{"formula": "Pt2As3P", "sg": "R-3", "xc": "hybrid DFT (HSE06)", "theoretical band gap [eV]": 0.74}